DFT results

| crystal | functional | remark | segregation energy from its most stable site in bulk Rh (negative if bound) [eV] |
|---|---|---|---|
| Ru diffusion along the Rh Σ5(001) twist GB (fcc) | r²SCAN | this method missed its lab check; not relaxed in its magnetic state | -0.07 |